Within r2SCAN+rVV10, an inhibitor layer of butanethiol (bound by BuSH + OH* → C4H9S* + H2O) on a-Ta₂O₅ with a surface OH coverage of 4.7 per nm² (A = 1.27 nm², θ = 0.8 molecules nm⁻²) (remark: one patch of a glass that a learned potential made; the slab has a lower form) is found to have a mean d_S-Ta at the adsorbate-surface interface of 2.49 Å, a mean qB of the largest adsorbed fragment of each molecule of -0.51 e and a change in cell dipole moment relative to the uninhibited surface, positive with the positive end outward of -0.09 e Å.